First-principles data

compound	space group	case	method	V/N [A^3/atom]
AgH2OCl	Pmma, no. 51	-2% isotropic strain within the (001) plane	DFT (r2SCAN)	13.7